Simulation summary

[r²SCAN] CFe₇InN in P4₂/mmc, no. 131: mean density of states in a window of roughly ±0.4 eV centred on E_F = 0.720 states/eV per atom, spin polarization around the Fermi energy = -54.89 %, largest on-site spin moment = 3.159 Bohr magnetons
[vdW-DF] Cu₄Ni₃Rh in I4/mmm, no. 139, external pressure of 20 GPa: calculated E_gap = 0.00 eV
[PBEsol] PtAlIn in P4/nmm, +2.25% uniaxial strain along [100]: mean density of states in a window of roughly ±0.2 eV centred on E_F = 0.388 states/eV per atom, uniaxial stress σ (positive in tension) = 2.311 GPa
[MACE-MPA-0 (machine-learned potential)] Al₆CoCu₃ in P3m1, no. 156, -1% [11̄00] uniaxial strain: volume = 14.3 Å3/atom
[r²SCAN] HgPb₂S₂Te in Cm, no. 8: volume = 30.0 Å3/atom
[rev-vdW-DF2] O₄PtTi in C2/m, no. 12 (remark: without LO-TO splitting): highest-frequency Γ mode without LO–TO splitting = 594 1/cm
[EAM (force field)] Cu₃Ti₂ in P4/nmm, no. 129, sheared by +1.12% between the [100] and [001] axes (remark: doubtful: it relaxed to a cell whose proportions differ from the given one's by over 8%): ΔE vs. the undeformed cell = 0.395 meV/atom, τ = 0.856 GPa
[SevenNet-0 (machine-learned potential)] NiSn₂ in Fmmm, no. 69: shear modulus (VRH average) = 12.56 GPa, Hill-averaged Young's modulus = 36.20 GPa, elastic stiffness coefficient c11 = 127.1 GPa, elastic stiffness coefficient c12 = 91.86 GPa, elastic stiffness coefficient c13 = 89.47 GPa, elastic stiffness coefficient c33 = 128.1 GPa